Simulation summary

At the r²SCAN+rVV10 level, Si2P4O3F2 [P2_1] shows a mass density of 2.38 g/cm³, a formation energy with respect to competing phases of 25 meV per atom and an energy of cohesion of 5.10 eV/atom.

At the r2SCAN meta-GGA level, Lu2Ni12P7 [P-6] shows a ΔE_f of -0.8 eV/atom.

At the a calculation of effective masses (r²SCAN on HSE06's structure, without spin-orbit coupling) level, CaHfN2 [P4/nmm] shows a m_h* along the heaviest direction of 1.95 m_0, an energy separation between the highest and second-highest valence bands at the VBM k-point of 0.00 eV, a smallest vertical gap to the next band up among states near the conduction band edge of 0.19 eV and a minimum VB1–VB2 splitting over states near the VBM of 0.00 eV.

At the DD-r²SCANH with spin-orbit coupling level, ordered AcBr2.5Cl0.5 [Amm2] shows an offset of the lowest direct gap above the band gap computed with DD-r²SCANH of 0.31 eV.

At the HSE06 hybrid DFT level, Ti2O3(CNO)2 [Cm] shows a theoretical electronic band gap of 3.4 eV.

As measured, PbO (massicot, Pbcm) has a size of the birefringence of 0.2 (at 671 nm, greatest minus least index, Li light). As measured, PbO (phase not stated) has a refractive index of 2.6 (approximate). At the r²SCAN, of the electrons alone level, lead(II) oxide (PbO) [P2_1/m] shows a double refraction of 0.165 and a refractive index of 2.492.

At the r2SCAN meta-GGA level, niobium(V) oxide (Nb2O5) [I4_1/amd] shows a theoretical Kane energy at the minimum direct band gap of 0.00 eV.

At the DFT (PBE) level, SrNi2 [P4/nmm] shows a mass density of 5.43 g/cm³, a formation energy with respect to competing phases of 125 meV per atom, an energy of cohesion of 3.61 eV/atom and a DOS at the Fermi level of 1.57 per eV per atom.